First-principles data

Within transition-state theory on HSE06-D3(BJ)//r2SCAN+rVV10 (no better than guessing on published processes), the initial uptake of bis(cyclopentadienyl)ruthenium with no inhibitor on Si(100)-(2×1) with one OH and one H on each dimer, all OH on the same side of the row, versus amorphous SiO₂ with 4.1 OH per nm² (precursor at 10 Pa) (remark: r2SCAN+rVV10 missed its lab check on sticking probabilities; first steps on ideal surfaces, not a film's selectivity; one patch of a glass that a learned potential made; the slab has a lower form; this approach missed its lab check on selectivity; uptake on hydroxylated Si may be too high) is found to have a log10 of the uptake rate on hydroxylated Si over that on SiO2 (150 °C) of -4.0, a log10 of the uptake rate on hydroxylated Si over that on SiO2 (250 °C) of -4.0 and a log10 of the uptake rate on hydroxylated Si over that on SiO2 (350 °C) of -4.0.